amorphous In-Ga-O with In:Ga = 1:5, O atom (bonded to 3 Ga; 2.96 Å from the defect) at an O vacancy holding one H (charge -1; as H on metal; the missing O was bonded to 1 In and 2 Ga; nearest metals Ga at 1.7 Å, In at 1.9 Å, Ga at 2.1 Å, Ga at 3.1 Å and Ga at 3.6 Å) by r²SCAN (remark: such values missed their lab check; a learned potential made the glass; metals trap two of the electrons, and in HSE06 such forms are almost never as stable as charge +1) -> C_Q (e²qQ/h) of ¹⁷O 4.87 MHz, electric field gradient asymmetry parameter 0.44
amorphous In-Ga-Zn oxide (In:Ga:Zn = 1:2:1), O atom (bonded to 1 In and 2 Ga; to 2 In and 2 Ga without the defect; 3.38 Å from the defect) at an O vacancy holding one H (charge +1; as H on metal; the missing O was bonded to 1 In and 2 Ga; nearest metals Ga at 1.8 Å, Ga at 2.2 Å, In at 3.3 Å, In at 3.4 Å and Ga at 3.5 Å) by r²SCAN (remark: such values missed their lab check; a learned potential made the glass) -> C_Q (e²qQ/h) of ¹⁷O 4.76 MHz, electric field gradient asymmetry parameter 0.87
amorphous Ga-Zn-O with Ga:Zn = 1:2, O atom (bonded to 1 Ga and 2 Zn at 1.82 to 1.96 Å) (the lower in coupling of 2 such), quenched structure 5, no defects by LAK on r2SCAN geometries (remark: such values missed their lab check; a learned potential made the glass) -> C_Q (e²qQ/h) of ¹⁷O 4.35 MHz
amorphous In-Ga-Zn oxide (In:Ga:Zn = 1:3:6), O atom (bonded to 1 Ga and 3 Zn; to 1 In, 1 Ga and 2 Zn without the defect; 3.44 Å from the defect) at interstitial H (charge -1; as a hydroxyl; nearest metals Zn at 2.6 Å, Zn at 2.6 Å, Zn at 2.6 Å, Ga at 2.7 Å and Zn at 2.7 Å) by LAK on r2SCAN geometries (remark: such values missed their lab check; a learned potential made the glass; metals trap two of the electrons, and in HSE06 such forms are almost never as stable as charge +1; includes a lasting rearrangement of the glass) -> C_Q (e²qQ/h) of ¹⁷O -1.94 MHz